Relaxed structures from a DFT study of interstitial H in amorphous In-Sb oxide (In:Sb = 5:1)

They can include metastable forms and reference structures, such as a clean host or a free molecule. Learned potentials proposed many of the starting structures, and made any amorphous part.

A periodic cell (HIn50O100Sb10, charge +1), relaxed in r2SCAN:
161
Lattice="12.8321 0 0 0 12.8321 0 0 0 12.8321" pbc="T T T"
O 7.928 2.12 0.012
O 4.259 8.268 0.011
O 3.226 1.056 0.224
O 8.796 5.546 0.165
O 8.857 10.037 0.388
Sb 12.467 12.142 0.531
In 4.778 12.452 0.489
In 2.815 9.848 0.559
O 6.156 10.662 0.709
O 5.425 5.398 0.777
O 11.726 10.314 0.78
O 0.877 3.438 1.003
In 5.182 3.17 1.17
In 10.414 6.695 1.301
O 12.554 7.27 1.312
O 8.393 12.655 1.488
In 11.653 2.839 1.637
O 6.644 7.809 1.592
O 5.763 1.125 1.741
In 0.932 5.536 1.675
In 7.315 5.626 1.706
In 2.054 1.837 1.822
O 3.548 11.396 1.816
O 1.011 12.76 1.798
Sb 8 1.727 1.942
In 4.521 7.11 1.933
O 11.478 4.909 2.135
In 9.761 10.917 2.076
O 11.234 12.488 2.103
O 3.442 3.383 2.191
O 7.046 3.509 2.187
O 1.429 10.022 2.212
O 2.478 6.883 2.389
In 12.488 9.016 2.401
O 9.709 2.529 2.452
O 10.418 8.719 2.49
In 6.404 9.785 2.57
O 4.284 9.103 2.803
O 8.928 6.244 2.886
Sb 2.087 11.714 3.063
O 0.027 2.032 3.199
O 2.963 0.617 3.418
O 8.28 10.197 3.402
O 5.213 5.85 3.607
In 5.068 0.682 3.783
O 7.5 1.168 3.761
In 10.22 4.769 3.823
O 1.486 4.987 3.8
In 3.657 4.382 3.947
In 11.752 0.311 4.039
O 5.666 11.459 4.009
In 9.164 8.198 4.088
O 0.516 11.751 4.273
In 1.817 7.032 4.438
O 0.264 8.592 4.505
O 6.099 8.759 4.521
In 7.785 12.034 4.634
O 5.191 2.595 4.691
O 10.745 6.74 4.65
Sb 4.374 9.673 4.697
O 2.836 10.848 4.656
O 10.036 11.986 4.673
In 0.599 3.291 4.796
O 9.225 3.462 5.093
O 2.537 2.864 5.195
O 11.689 4.16 5.296
O 10.608 9.308 5.444
O 3.212 8.224 5.454
In 7.362 2.574 5.633
In 5.924 6.108 5.588
O 7.978 7.375 5.629
O 11.587 1.528 5.745
Sb 11.807 7.725 5.904
In 0.887 10.305 5.868
O 4.19 4.781 6.002
O 7.141 0.521 6.144
O 0.509 6.473 6.15
O 8.255 10.655 6.168
Sb 4.077 2.737 6.408
Sb 10.164 11.008 6.428
Sb 10.559 3.085 6.547
O 7.29 4.765 6.52
In 6.873 9.103 6.46
O 4.923 10.115 6.532
O 4.1 0.764 6.559
O 12.086 11.364 6.653
H 3.374 6.036 6.981
In 8.901 6.126 7.056
O 5.526 7.468 7.132
O 5.825 2.705 7.286
O 12.758 8.744 7.324
O 10.574 7.334 7.365
O 2.275 10.43 7.364
O 1.274 0.927 7.476
O 8.905 2.444 7.461
O 10.062 12.698 7.463
In 12.098 0.432 7.642
O 10.348 4.731 7.582
In 3.624 8.757 7.705
In 5.956 0.427 7.786
O 3.062 6.507 7.793
In 2.797 12.383 7.835
O 11.909 2.753 7.975
O 3.135 3.068 8.069
In 0.971 6.835 8.233
O 9.957 10.139 8.217
O 7.332 8.963 8.459
In 7.117 3.931 8.607
In 8.835 0.754 8.846
In 1.123 2.527 8.819
O 7.507 11.848 8.783
In 11.175 8.554 8.947
O 4.605 12.223 8.89
O 1.112 4.754 9.015
O 8.049 6.085 8.963
In 3.361 4.807 9.141
In 6.241 7.234 9.119
O 5.444 5.161 9.241
O 6.977 1.68 9.261
In 11.624 4.652 9.301
O 2.004 8.39 9.326
Sb 8.345 10.233 9.464
O 12.333 0.463 9.733
O 12.225 6.786 9.681
O 4.661 8.748 9.668
O 2.01 11.946 9.773
O 9.354 8.643 10.249
In 5.111 10.939 10.343
O 9.736 1.77 10.418
In 1.207 10.193 10.424
O 2.224 2.357 10.614
O 12.418 3.08 10.563
O 12.109 9.434 10.618
O 10.194 4.997 10.717
O 7.381 3.932 10.773
O 9.255 11.336 10.775
O 6.91 10.056 10.943
O 3.534 5.694 11.026
In 8.937 6.612 10.979
In 3.251 7.727 10.997
Sb 11.483 1.371 11.186
In 6.51 1.923 11.246
O 6.759 7.03 11.262
In 2.123 0.34 11.448
In 5.612 5.113 11.463
O 6.154 12.735 11.671
In 1.206 3.748 11.754
In 12.698 7.396 11.798
In 9.179 3.603 11.88
In 10.437 9.803 11.889
O 3.754 11.104 11.878
O 5.009 3.133 11.955
O 1.633 8.677 11.992
O 10.616 7.592 12.245
O 10.993 12.494 12.153
O 0.916 5.681 12.337
O 1.089 11.376 12.304
O 0.235 1.087 12.456
In 6.363 8.71 12.519
In 7.832 11.705 12.453
O 10.831 2.559 12.639

A periodic cell (HIn50O100Sb10, charge +1), relaxed in HSE06:
161
Lattice="12.8321 0 0 0 12.8321 0 0 0 12.8321" pbc="T T T"
O 4.289 8.188 0.02
O 3.183 1.013 0.162
O 8.815 5.541 0.15
O 8.834 9.989 0.388
In 4.728 12.426 0.44
Sb 12.421 12.164 0.533
In 2.918 9.739 0.667
O 11.709 10.323 0.735
O 6.144 10.621 0.71
O 5.47 5.38 0.787
O 0.886 3.458 1.03
In 5.218 3.173 1.174
In 10.432 6.678 1.306
O 12.552 7.258 1.351
O 8.369 12.619 1.445
In 11.622 2.849 1.649
O 6.657 7.786 1.601
O 5.743 1.107 1.691
In 0.962 5.555 1.672
In 7.365 5.604 1.688
In 2.072 1.829 1.767
O 3.533 11.403 1.812
O 0.985 12.773 1.782
Sb 8.002 1.678 1.913
In 4.561 7.071 1.962
In 9.738 10.896 2.045
O 11.236 12.404 2.149
O 3.478 3.346 2.199
O 7.085 3.479 2.166
O 11.451 4.895 2.168
O 1.415 10.043 2.19
O 9.723 2.358 2.437
O 2.496 6.9 2.378
In 12.484 9.035 2.377
O 10.43 8.743 2.497
In 6.428 9.771 2.565
O 4.295 9.095 2.77
O 8.955 6.252 2.881
Sb 2.068 11.734 3.039
O 12.81 2.035 3.204
O 2.963 0.622 3.376
O 8.288 10.208 3.406
O 5.186 5.83 3.641
In 5.08 0.679 3.713
O 7.463 1.127 3.726
O 1.52 5.005 3.794
In 10.261 4.842 3.89
In 3.664 4.341 3.961
O 5.655 11.456 4.002
In 11.723 0.319 4.055
In 9.193 8.226 4.1
O 0.53 11.794 4.273
In 1.821 7.066 4.42
O 0.266 8.63 4.507
O 6.098 8.782 4.498
O 2.835 10.839 4.602
O 5.178 2.546 4.71
In 0.62 3.306 4.743
O 10.779 6.786 4.653
Sb 4.379 9.689 4.667
In 7.78 12.028 4.655
O 10.018 12.018 4.737
O 9.255 3.462 5.07
O 2.533 2.869 5.229
O 11.723 4.148 5.309
O 3.232 8.235 5.414
O 10.616 9.33 5.471
In 7.389 2.557 5.644
In 5.915 6.073 5.609
O 8.007 7.393 5.623
O 11.565 1.511 5.774
Sb 11.826 7.769 5.912
In 0.883 10.35 5.853
O 4.203 4.753 6.007
O 0.524 6.529 6.138
O 7.141 0.52 6.156
O 8.262 10.65 6.178
Sb 4.088 2.733 6.426
In 6.875 9.094 6.446
Sb 10.576 3.078 6.535
O 7.312 4.769 6.512
O 4.927 10.094 6.499
Sb 10.164 11.026 6.458
O 4.091 0.789 6.66
O 12.085 11.382 6.662
H 3.358 6.081 6.97
In 8.907 6.145 7.063
O 5.549 7.46 7.115
O 5.846 2.721 7.276
O 12.758 8.765 7.338
O 2.292 10.446 7.317
O 8.929 2.425 7.422
O 10.603 7.33 7.361
O 10.091 12.677 7.539
O 1.276 0.92 7.555
O 10.341 4.726 7.552
In 12.106 0.44 7.687
In 3.625 8.784 7.683
In 5.964 0.414 7.803
O 3.058 6.553 7.776
In 2.801 12.375 7.882
O 11.914 2.768 7.971
O 3.154 3.107 8.079
In 0.968 6.871 8.231
O 9.954 10.124 8.226
O 7.322 8.988 8.455
In 7.074 3.962 8.601
In 8.834 0.789 8.839
In 1.132 2.59 8.791
O 7.563 11.863 8.812
O 8.027 6.097 8.943
In 11.184 8.555 8.95
O 4.645 12.12 8.853
O 1.118 4.79 8.971
In 3.351 4.856 9.126
In 6.24 7.252 9.112
O 5.429 5.189 9.237
O 6.964 1.676 9.264
In 11.604 4.671 9.274
O 1.997 8.408 9.351
Sb 8.352 10.228 9.471
O 4.652 8.727 9.642
O 12.229 6.782 9.675
O 12.33 0.491 9.788
O 2.057 11.912 9.81
O 9.354 8.615 10.238
O 9.73 1.79 10.418
In 5.081 10.888 10.357
O 12.387 3.122 10.548
In 1.214 10.192 10.508
O 2.163 2.394 10.616
O 12.118 9.398 10.637
O 10.145 4.997 10.658
O 7.353 3.93 10.752
O 9.264 11.269 10.819
O 6.9 10.034 10.937
O 3.543 5.722 11.007
In 8.924 6.608 10.963
In 3.253 7.747 10.998
Sb 11.462 1.421 11.206
In 6.503 1.905 11.249
O 6.763 7.021 11.257
In 1.999 0.394 11.411
In 5.598 5.111 11.459
O 6.134 12.715 11.672
In 9.155 3.611 11.847
In 1.134 3.747 11.775
In 12.711 7.401 11.788
In 10.42 9.739 11.899
O 3.764 10.957 11.915
O 5.029 3.131 11.969
O 1.654 8.677 12.043
O 10.941 12.6 12.21
O 0.902 5.685 12.344
O 10.638 7.562 12.256
O 0.998 11.457 12.255
In 7.8 11.653 12.442
O 0.19 1.151 12.489
In 6.373 8.683 12.53
O 10.838 2.659 12.623
O 7.926 2.113 12.827

A periodic cell (In50O100Sb10), relaxed in r2SCAN:
160
Lattice="12.8321 0 0 0 12.8321 0 0 0 12.8321" pbc="T T T"
O 4.276 8.051 0.002
O 8.801 5.526 0.128
O 3.135 1.004 0.163
O 8.801 9.989 0.396
In 4.66 12.403 0.415
Sb 12.373 12.214 0.535
O 5.434 5.327 0.748
O 6.103 10.574 0.682
In 2.981 9.636 0.794
O 11.666 10.363 0.79
O 0.941 3.562 0.888
In 5.199 3.126 1.169
In 10.415 6.678 1.295
O 12.531 7.276 1.324
O 8.373 12.617 1.436
In 11.714 2.893 1.542
O 6.661 7.738 1.578
O 5.715 1.067 1.675
In 2.002 1.863 1.73
In 0.97 5.58 1.653
In 7.341 5.577 1.654
O 0.948 12.758 1.804
Sb 8.051 1.697 1.902
O 3.542 11.406 1.862
In 4.545 6.997 1.962
In 9.745 10.902 2.047
O 11.494 4.919 2.134
O 11.161 12.519 2.116
O 3.454 3.339 2.186
O 7.074 3.465 2.173
O 1.418 10.029 2.242
O 9.758 2.484 2.415
O 2.474 6.908 2.407
In 12.486 9.023 2.409
O 10.415 8.713 2.488
In 6.454 9.724 2.524
O 4.286 9.069 2.695
O 8.938 6.206 2.864
O 0.039 2.07 3.126
Sb 2.043 11.745 3.055
O 2.913 0.649 3.381
O 8.293 10.199 3.4
O 5.176 5.778 3.637
In 5.03 0.628 3.668
O 7.511 1.125 3.707
In 10.232 4.743 3.813
O 1.523 4.961 3.818
In 11.739 0.345 4.018
In 3.644 4.287 3.976
O 5.655 11.423 3.966
In 9.179 8.183 4.089
O 0.49 11.768 4.287
O 6.088 8.754 4.444
In 1.822 6.985 4.509
O 0.261 8.582 4.518
Sb 4.379 9.701 4.62
O 2.837 10.874 4.631
In 7.792 12.011 4.62
O 5.189 2.481 4.674
O 10.717 6.724 4.675
O 10.045 12.016 4.713
In 0.606 3.257 4.78
O 9.25 3.398 5.066
O 2.528 2.79 5.222
O 11.7 4.144 5.277
O 3.243 8.246 5.346
O 10.622 9.321 5.443
In 7.372 2.523 5.6
In 5.856 6.026 5.631
O 7.978 7.376 5.605
O 11.666 1.535 5.74
Sb 11.794 7.723 5.916
In 0.892 10.296 5.859
O 4.237 4.639 6.026
O 7.193 0.483 6.14
O 0.457 6.461 6.157
O 8.275 10.636 6.162
Sb 4.1 2.64 6.41
In 6.872 9.079 6.408
Sb 10.182 11.02 6.447
Sb 10.58 3.071 6.541
O 7.314 4.735 6.487
O 4.94 10.09 6.465
O 4.122 0.686 6.615
O 12.111 11.353 6.696
In 8.906 6.125 7.032
O 5.553 7.45 7.103
O 5.869 2.639 7.259
O 12.746 8.746 7.34
O 2.295 10.361 7.348
O 10.548 7.366 7.379
O 1.325 0.89 7.518
O 8.916 2.445 7.453
O 10.375 4.735 7.543
O 10.132 12.716 7.505
In 3.648 8.694 7.627
In 12.157 0.427 7.694
In 6.001 0.337 7.786
O 2.926 6.731 7.75
In 2.825 12.304 7.874
O 11.911 2.723 7.989
O 3.183 3.054 8.067
O 9.959 10.154 8.237
In 0.955 6.918 8.276
O 7.293 8.986 8.432
In 7.112 3.911 8.567
In 3.406 5 8.733
O 7.586 11.861 8.742
In 8.86 0.775 8.846
In 1.169 2.567 8.791
O 4.679 12.026 8.823
O 8.038 6.089 8.926
O 1.114 4.761 8.984
In 11.19 8.581 8.967
In 6.235 7.24 9.108
O 5.452 5.18 9.161
O 6.975 1.63 9.264
In 11.63 4.673 9.288
Sb 8.319 10.227 9.459
O 1.845 8.441 9.559
O 12.187 6.791 9.697
O 4.588 8.639 9.671
O 12.518 0.608 9.826
O 2.138 11.903 9.834
O 9.329 8.634 10.236
O 9.797 1.841 10.348
In 4.958 10.765 10.349
O 2.215 2.383 10.598
O 12.455 3.215 10.63
O 10.118 4.982 10.63
In 1.264 10.206 10.614
O 7.295 3.896 10.73
O 12.094 9.442 10.684
O 9.212 11.306 10.809
O 3.431 5.553 10.863
In 8.92 6.611 10.944
O 6.859 10.018 10.916
In 3.112 7.61 11.052
Sb 11.511 1.511 11.21
In 6.444 1.867 11.23
O 6.74 6.965 11.239
In 1.929 0.452 11.385
In 5.5 5.05 11.388
In 1.417 4.011 11.576
O 6.069 12.684 11.656
In 9.101 3.612 11.812
In 12.69 7.494 11.807
In 10.388 9.779 11.901
O 4.96 3.079 11.959
O 3.714 10.856 11.968
O 10.947 12.617 12.119
O 10.59 7.58 12.247
O 1.638 8.715 12.204
O 0.944 11.539 12.235
O 1.046 5.869 12.304
In 7.74 11.642 12.438
In 6.33 8.627 12.49
O 0.139 1.229 12.624
O 10.746 2.655 12.622
O 7.895 2.096 12.805

A periodic cell (HIn50O100Sb10, charge -1), relaxed in r2SCAN:
161
Lattice="12.8321 0 0 0 12.8321 0 0 0 12.8321" pbc="T T T"
O 8.819 5.546 0.15
O 3.198 1.003 0.192
O 8.792 10.017 0.349
In 4.737 12.409 0.4
O 5.571 5.306 0.608
Sb 12.429 12.139 0.577
In 2.973 9.676 0.695
O 6.145 10.676 0.677
O 11.679 10.311 0.829
In 5.25 3.139 1.01
O 1.003 3.458 0.969
In 10.438 6.69 1.288
O 12.624 7.302 1.367
O 8.457 12.659 1.43
In 11.749 2.845 1.543
O 5.858 1.103 1.556
O 6.719 7.823 1.582
In 0.956 5.548 1.71
In 4.694 6.999 1.749
In 2.046 1.763 1.817
In 7.346 5.583 1.761
O 3.636 11.325 1.831
O 1.034 12.664 1.815
Sb 8.077 1.736 1.872
O 2.982 5.907 2.023
O 7.097 3.464 2.074
O 11.579 4.914 2.116
In 9.728 10.879 2.064
O 11.219 12.479 2.148
O 1.421 9.971 2.194
O 9.774 2.61 2.345
O 3.711 2.953 2.32
O 10.406 8.653 2.483
In 12.477 8.993 2.533
O 4.035 8.832 2.649
In 6.261 10.022 2.624
O 9.005 6.194 2.864
O 0.068 1.991 3.13
Sb 2.147 11.612 3.076
O 2.965 0.52 3.413
O 5.622 5.699 3.381
O 8.259 10.168 3.364
In 5.061 0.839 3.545
In 3.655 4.558 3.559
O 7.628 1.286 3.713
In 10.275 4.723 3.781
O 5.902 11.794 3.797
O 1.51 5.066 4.025
In 9.096 8.201 4.044
In 11.821 0.242 4.07
O 0.597 11.695 4.31
O 5.964 8.925 4.364
H 4.134 7.206 4.626
O 0.004 8.585 4.595
O 2.942 10.637 4.558
In 7.802 12.155 4.609
O 5.289 2.577 4.699
Sb 4.011 9.001 4.666
O 10.029 11.99 4.655
In 0.639 3.195 4.765
O 10.537 6.64 4.87
O 2.569 2.721 5.018
O 9.292 3.409 5.051
O 11.746 4.109 5.23
In 5.965 6.066 5.445
O 7.855 7.421 5.536
O 10.433 9.262 5.506
In 7.368 2.628 5.566
O 11.684 1.52 5.741
O 4.036 4.878 5.662
In 2.182 6.248 5.677
O 2.425 8.352 5.725
In 0.895 10.151 5.861
Sb 11.713 7.701 5.979
O 8.162 10.718 6.148
O 7.242 0.629 6.2
Sb 4.039 2.785 6.268
O 7.329 4.742 6.384
In 6.726 9.143 6.356
O 4.665 9.775 6.4
Sb 10.104 11.001 6.405
Sb 10.602 3.1 6.52
O 0.222 6.304 6.484
O 12.046 11.319 6.593
O 4.068 0.851 6.667
In 8.911 6.157 6.915
O 5.549 7.351 7.026
O 5.709 2.868 7.272
O 12.687 8.729 7.405
O 10.075 12.732 7.412
O 1.258 0.952 7.513
O 8.94 2.532 7.473
O 10.4 4.783 7.497
O 10.46 7.413 7.463
O 2.118 10.527 7.463
In 12.117 0.364 7.651
In 5.928 0.462 7.74
O 2.807 6.61 7.732
O 2.935 3.328 7.796
In 3.397 8.814 7.801
In 2.785 12.414 7.856
O 11.902 2.76 7.984
O 9.922 10.213 8.237
O 7.269 9.041 8.37
In 7.132 3.983 8.528
In 0.844 6.92 8.461
O 4.677 11.973 8.679
In 8.818 0.805 8.754
In 1.107 2.591 8.792
O 8.038 6.073 8.842
O 7.523 11.913 8.766
In 3.359 4.978 8.943
In 6.25 7.269 9.013
In 11.136 8.634 8.995
O 6.938 1.72 9.164
O 1.06 4.788 9.213
O 5.433 5.212 9.163
In 11.583 4.651 9.287
Sb 8.293 10.27 9.434
O 1.924 8.492 9.478
O 4.614 8.693 9.613
O 12.364 0.443 9.775
O 12.097 6.827 9.807
O 2.146 11.993 9.843
O 9.303 8.671 10.243
In 5.028 10.872 10.317
O 9.726 1.746 10.373
In 1.25 10.266 10.543
O 2.212 2.389 10.571
O 12.399 3.073 10.579
O 7.366 3.93 10.703
O 10.123 4.982 10.653
O 12.117 9.487 10.67
O 9.219 11.341 10.775
O 3.481 5.671 10.935
In 8.928 6.624 10.927
O 6.872 10.06 10.897
In 3.257 7.72 11.027
Sb 11.452 1.378 11.189
In 6.513 1.903 11.16
O 6.796 7.052 11.172
In 5.602 5.105 11.34
In 1.99 0.447 11.445
In 1.263 3.905 11.629
O 6.107 12.714 11.577
O 4.975 3.097 11.811
In 9.137 3.632 11.873
In 12.699 7.492 11.872
In 10.411 9.84 11.892
O 3.736 10.932 11.9
O 1.681 8.681 12.112
O 10.963 12.499 12.176
O 10.607 7.629 12.264
O 1.008 11.467 12.268
O 0.84 5.735 12.354
In 7.811 11.744 12.421
In 6.54 8.719 12.534
O 0.155 1.137 12.568
O 10.784 2.583 12.609
O 7.95 2.068 12.747
O 4.4 8.195 12.754

A periodic cell (HIn50O100Sb10, charge -1), relaxed in HSE06:
161
Lattice="12.8321 0 0 0 12.8321 0 0 0 12.8321" pbc="T T T"
O 8.826 5.544 0.141
O 3.185 0.977 0.167
O 8.8 10.007 0.362
In 4.734 12.402 0.392
O 5.585 5.308 0.607
Sb 12.417 12.142 0.581
In 2.973 9.666 0.697
O 6.148 10.657 0.688
O 11.675 10.316 0.807
In 5.263 3.147 1.02
O 0.98 3.435 1.001
In 10.449 6.677 1.294
O 12.644 7.278 1.375
O 8.442 12.652 1.419
O 5.847 1.105 1.557
In 11.709 2.84 1.58
O 6.708 7.81 1.564
In 0.977 5.539 1.691
In 2.067 1.75 1.797
In 7.361 5.578 1.75
In 4.699 6.997 1.75
O 3.622 11.318 1.809
O 1.03 12.672 1.805
Sb 8.065 1.718 1.865
O 2.99 5.902 2.016
In 9.735 10.877 2.047
O 7.107 3.457 2.06
O 11.568 4.903 2.142
O 1.409 9.991 2.18
O 11.24 12.426 2.184
O 9.765 2.518 2.331
O 3.699 2.982 2.299
O 10.432 8.645 2.477
In 12.491 8.981 2.515
In 6.312 10.031 2.627
O 4.004 8.801 2.652
O 9.017 6.194 2.856
O 0.041 1.987 3.15
Sb 2.152 11.619 3.06
O 2.993 0.516 3.373
O 5.627 5.695 3.385
O 8.297 10.16 3.362
In 5.087 0.828 3.546
In 3.673 4.569 3.551
O 7.617 1.286 3.709
In 10.312 4.79 3.837
O 5.941 11.799 3.785
O 1.544 5.076 4.029
In 9.132 8.213 4.046
In 11.815 0.239 4.096
O 5.959 8.951 4.349
O 0.63 11.735 4.314
O 2.968 10.644 4.522
H 4.152 7.211 4.643
O 12.821 8.653 4.597
Sb 4.013 9.005 4.65
In 7.812 12.167 4.635
O 5.284 2.547 4.715
In 0.664 3.225 4.721
O 10.017 12.007 4.7
O 10.598 6.689 4.834
O 9.313 3.431 5.038
O 2.556 2.703 5.066
O 11.773 4.092 5.246
In 5.984 6.044 5.441
O 7.892 7.419 5.523
O 10.431 9.275 5.532
In 7.389 2.623 5.574
O 4.043 4.867 5.646
In 2.202 6.273 5.667
O 2.426 8.366 5.691
O 11.629 1.497 5.764
In 0.888 10.193 5.848
Sb 11.729 7.743 5.978
O 7.213 0.631 6.206
O 8.162 10.713 6.151
Sb 4.044 2.793 6.275
In 6.737 9.12 6.347
O 7.347 4.737 6.385
O 4.671 9.729 6.392
Sb 10.097 11.007 6.427
Sb 10.608 3.089 6.51
O 0.241 6.359 6.453
O 12.036 11.341 6.59
O 4.059 0.881 6.731
In 8.906 6.163 6.94
O 5.612 7.324 7.012
O 5.719 2.888 7.26
O 8.958 2.5 7.436
O 10.484 7.396 7.447
O 12.677 8.751 7.412
O 2.14 10.561 7.413
O 10.387 4.77 7.48
O 10.07 12.698 7.468
O 1.242 0.952 7.578
In 12.099 0.379 7.675
O 2.806 6.638 7.718
In 5.922 0.476 7.759
O 2.97 3.354 7.814
In 3.368 8.846 7.788
In 2.776 12.431 7.892
O 11.9 2.765 7.973
O 9.906 10.184 8.24
In 0.839 6.934 8.439
O 7.262 9.054 8.375
In 7.092 4.004 8.531
O 4.672 12.001 8.711
In 8.815 0.821 8.76
In 1.119 2.641 8.767
O 8.022 6.075 8.841
O 7.542 11.914 8.804
In 3.35 5.018 8.941
In 6.246 7.279 9.01
In 11.122 8.616 8.995
O 1.032 4.802 9.142
O 6.934 1.726 9.17
O 5.424 5.228 9.166
In 11.574 4.653 9.265
Sb 8.297 10.261 9.446
O 1.916 8.511 9.464
O 4.604 8.71 9.586
O 12.281 0.407 9.793
O 12.111 6.827 9.796
O 2.116 11.963 9.855
O 9.296 8.641 10.242
In 5.035 10.866 10.314
O 9.705 1.742 10.397
O 12.37 3.063 10.548
O 2.159 2.385 10.578
O 10.108 4.984 10.625
In 1.21 10.253 10.56
O 7.361 3.937 10.695
O 12.098 9.464 10.668
O 9.227 11.285 10.805
O 3.506 5.729 10.905
In 8.905 6.605 10.924
O 6.866 10.049 10.9
In 3.264 7.758 11.005
Sb 11.432 1.378 11.2
In 6.528 1.903 11.17
O 6.785 7.053 11.166
In 5.592 5.106 11.34
In 1.963 0.435 11.433
O 6.129 12.718 11.605
In 1.164 3.816 11.685
O 5.001 3.097 11.827
In 9.141 3.632 11.86
In 12.708 7.452 11.859
In 10.404 9.783 11.905
O 3.758 10.914 11.9
O 1.674 8.668 12.103
O 10.936 12.553 12.232
O 0.821 5.684 12.346
O 10.633 7.602 12.275
O 0.975 11.47 12.263
In 7.811 11.716 12.426
O 0.152 1.133 12.543
In 6.505 8.709 12.53
O 10.821 2.638 12.596
O 7.955 2.083 12.75
O 4.384 8.193 12.752

A periodic cell (HIn50O100Sb10, charge +1), relaxed in r2SCAN:
161
Lattice="12.8321 0 0 0 12.8321 0 0 0 12.8321" pbc="T T T"
O 3.152 0.983 0.141
O 8.821 5.513 0.187
O 8.741 9.944 0.342
In 4.683 12.394 0.392
O 5.582 5.286 0.631
Sb 12.376 12.147 0.554
In 2.961 9.688 0.71
O 6.114 10.658 0.68
O 11.667 10.295 0.78
In 5.282 3.093 1.036
O 0.961 3.477 0.984
In 10.431 6.668 1.318
O 12.603 7.283 1.404
O 8.403 12.557 1.443
O 5.8 1.033 1.581
In 11.704 2.849 1.551
O 6.713 7.84 1.599
In 0.959 5.549 1.748
In 4.698 6.999 1.743
In 2.033 1.78 1.761
In 7.361 5.538 1.774
O 3.573 11.353 1.844
O 0.978 12.709 1.788
Sb 8.076 1.643 1.862
In 9.717 10.814 2.043
O 7.139 3.402 2.078
O 11.514 4.897 2.147
O 2.963 6.022 2.141
O 11.18 12.407 2.142
O 3.65 3.021 2.223
O 1.416 9.986 2.216
O 9.803 2.345 2.389
O 10.428 8.684 2.507
In 12.496 8.99 2.55
In 6.334 9.851 2.582
O 4.148 8.924 2.704
O 8.984 6.215 2.923
O 0.022 1.998 3.133
Sb 2.065 11.682 3.051
O 5.639 5.705 3.328
O 2.945 0.559 3.401
O 8.254 10.125 3.409
In 3.628 4.529 3.546
In 5.072 0.713 3.581
O 7.518 1.169 3.684
In 10.319 4.794 3.874
O 5.773 11.542 3.911
In 11.705 0.319 4.024
O 1.445 5.029 3.986
In 9.164 8.198 4.096
O 0.505 11.766 4.272
O 5.966 8.667 4.45
O 0.143 8.621 4.641
Sb 4.159 9.378 4.643
O 2.822 10.752 4.618
In 7.769 12.081 4.596
O 5.274 2.535 4.66
O 9.995 12.01 4.691
In 0.614 3.165 4.767
O 10.654 6.717 4.823
O 2.587 2.805 5.01
O 9.307 3.374 5.018
O 11.76 4.135 5.31
In 6.124 6.044 5.301
O 3.009 8.099 5.47
O 10.514 9.311 5.515
In 7.375 2.587 5.561
O 4.088 4.976 5.59
In 2.206 6.191 5.622
O 7.907 7.434 5.623
O 11.655 1.531 5.75
In 0.799 10.298 5.831
Sb 11.79 7.746 5.993
O 7.194 0.577 6.163
Sb 4.063 2.782 6.249
O 8.186 10.72 6.17
O 7.39 4.759 6.36
In 6.81 9.177 6.356
Sb 10.116 11.04 6.436
Sb 10.581 3.091 6.537
O 0.307 6.356 6.483
O 4.792 9.888 6.456
O 4.069 0.857 6.675
O 12.041 11.378 6.671
In 8.934 6.167 7.012
O 5.523 7.165 7.033
O 5.747 2.903 7.212
H 4.607 6.836 7.157
O 2.158 10.532 7.33
O 12.74 8.767 7.422
O 1.255 0.987 7.501
O 8.89 2.522 7.455
O 10.385 4.768 7.532
O 10.525 7.408 7.452
O 10.062 12.747 7.463
In 5.918 0.382 7.725
In 12.1 0.43 7.699
O 2.904 6.673 7.707
O 2.965 3.368 7.763
In 3.392 8.923 7.818
In 2.757 12.439 7.86
O 11.878 2.747 8.009
O 9.913 10.193 8.237
O 7.281 8.968 8.351
In 7.112 3.981 8.52
In 0.895 6.94 8.471
O 4.638 11.914 8.652
In 8.781 0.805 8.778
In 1.115 2.64 8.772
O 7.503 11.87 8.759
O 8.02 6.065 8.885
In 3.346 4.981 8.977
In 11.157 8.632 9.002
O 6.88 1.677 9.145
In 6.278 7.269 9.133
O 1.095 4.828 9.164
O 5.424 5.231 9.176
In 11.577 4.676 9.312
Sb 8.288 10.238 9.432
O 1.947 8.533 9.474
O 4.628 8.657 9.581
O 12.407 0.491 9.814
O 12.126 6.823 9.809
O 2.114 11.969 9.817
O 9.301 8.646 10.234
In 5.032 10.912 10.342
O 9.721 1.778 10.355
O 2.209 2.426 10.552
O 12.404 3.125 10.582
In 1.236 10.263 10.592
O 7.326 3.885 10.691
O 10.091 4.973 10.659
O 12.109 9.466 10.688
O 9.193 11.312 10.788
O 6.85 10.013 10.861
O 3.487 5.687 10.958
In 8.949 6.622 10.995
In 3.258 7.735 11.042
In 6.463 1.864 11.146
Sb 11.441 1.425 11.196
O 6.811 7.025 11.238
In 1.92 0.471 11.392
In 5.582 5.069 11.367
O 6.062 12.666 11.557
In 1.255 3.904 11.67
O 4.959 3.07 11.841
In 9.088 3.601 11.852
In 12.694 7.48 11.897
In 10.386 9.806 11.893
O 3.698 10.894 11.888
O 1.672 8.679 12.129
O 10.917 12.549 12.166
O 10.595 7.602 12.287
O 0.978 11.5 12.264
O 0.878 5.752 12.381
In 7.778 11.708 12.42
In 6.545 8.72 12.532
O 0.123 1.171 12.57
O 10.761 2.635 12.602
O 7.92 1.987 12.736
O 4.39 8.201 12.783
